Q: What does MACE-MPA-0 (machine-learned potential) give for InNiSn (P4/nmm)?
A: The elastic constant C44 is 15.58 GPa, the Poisson's ratio (Hill average) is 0.346, the longitudinal speed of sound in a polycrystal is 3.565 km/s, the transverse speed of sound in a polycrystal is 1.729 km/s and the elastic Debye temperature is 212.4 K.

Task: estimate the GGA-PBEsol result for CMgN2 (C2/m) (remark: doubtful: it relaxed to a cell whose proportions differ from the given one's by over 8%).
Answer: elastic constant C44 2.88 GPa, Poisson's ratio (Hill average) 0.385, longitudinal speed of sound in a polycrystal 7.450 km/s, transverse speed of sound in a polycrystal 3.227 km/s and elastic Debye temperature 490.1 K

Q: What does MACE-MPA-0 (machine-learned potential) give for Cu2GaScTe4 (I-4)?
A: The elastic constant C44 is 17.52 GPa, the Poisson's ratio (Hill average) is 0.372, the longitudinal speed of sound in a polycrystal is 3.415 km/s, the transverse speed of sound in a polycrystal is 1.539 km/s and the elastic Debye temperature is 166.7 K.

Task: estimate the PET-OMat-S (machine-learned potential) result for Be3Hg2S5 (R3m).
Answer: elastic constant C44 32.50 GPa, Poisson's ratio (Hill average) 0.290, longitudinal speed of sound in a polycrystal 4.607 km/s, transverse speed of sound in a polycrystal 2.506 km/s and elastic Debye temperature 313.0 K